DFT (r2SCAN) predicts that the (010) facet of BaCoMnGe₂ (barium cobalt manganese germanide) (space group Fdd2) (5.3 Å thick film) (remark: doubtful: it includes the strain energy of another functional's geometry) has an E_surf of 0.86 J/m2.

PBE+D3(BJ) predicts that a free-standing 2D crystal of Pb₃SnO₄ (lead tin oxide) (space group Pm) (2 ML) (remark: doubtful) has an ionization potential of 4.89 eV.

DFT-PBE gives neutral Ga on the P site in InGaP₂ (indium gallium phosphide) (space group R-3m) (28-atom supercell) a density of states within about 0.4 eV of the Fermi energy of 0.318 states/eV per atom.

revPBE predicts that intermetallic CoAl(10-10) surface (space group R-3m) (3.9 Å thick film) has a density of states within about 0.2 eV of the Fermi energy of 1.007 states/eV per atom, a spin polarization near E_F of -46.03 % and a highest spin moment of any atom of 1.375 Bohr magnetons.

DFT (LDA) gives arsenopyrite FeAsS(010) surface (14.0 Å thick film) (remark: doubtful) an ionization potential of 4.94 eV.

DFT-PBE predicts that Cu incorporated on the Fe sublattice in BaFeF₄ (barium iron fluoride) (space group Cmc2₁) (1/4 substitution) has a total spin magnetic moment of the cell of 13 Bohr magnetons and a highest spin moment of any atom of 3.488 Bohr magnetons.

WC predicts that the (010) surface of MnP-type ZrTe (space group Pnma) (7.6 Å film) has a work function φ of 3.89 eV.

vdW-DF2 gives the (010) facet of Al₅GaSb₆ (aluminum gallium antimonide) (space group Cm) (19.8 Å thick film) an ionization potential of 4.78 eV.